DFT results

| formula | system | method | remark | log10 of the rate in s⁻¹ per unoccupied site for gas-phase reactant at 1 Torr crossing the barrier at 600 °C | log10 of the rate in s⁻¹ per unoccupied site for gas-phase reactant at 1 Torr crossing the barrier at 800 °C | log10 of the rate in s⁻¹ per unoccupied site for gas-phase reactant at 1 Torr crossing the barrier at 1000 °C |
|---|---|---|---|---|---|---|
| clean Si(001)-2x1 | reaction Si2H6(g) → Si2H5* + H* (dissociative adsorption) at facing atoms of two dimer rows (bare Si and bare Si), 2.36 nm² cell | transition-state theory on RPBE//r²SCAN+rVV10 | r2SCAN+rVV10 missed its lab check on barriers; a state with two lone dangling bonds may have a lower, spin-polarized form; the saddle may be that of another motion | -0.4 | 0.0 | 0.4 |